Simulation summary

1. gaseous OF2, name: oxygen difluoride: r²SCAN-D4//ωB97X-D3(BJ) IP_ad 12.64 eV
2. gaseous AlH2(NEt2), name: (diethylamido)dihydridoaluminium: r²SCAN-D4//ωB97X-D3(BJ) (remark: not checked against measurements) IP_ad 7.72 eV
3. gaseous AsFBr2, name: dibromofluoroarsine: PBE0-D3(BJ)//ωB97X-D3(BJ) (remark: not checked against measurements) IP_ad 10.17 eV, VEA 0.40 eV, EA (adiabatic) 1.87 eV, vertical electron detachment energy of the anion 3.75 eV
4. gaseous MoO2S, name: dioxosulfidomolybdenum: B2GP-PLYP-D3(BJ)//ωB97X-D3(BJ) (remark: not checked against measurements) IP_ad 9.54 eV, VEA 2.85 eV, EA (adiabatic) 3.12 eV, vertical electron detachment energy of the anion 3.41 eV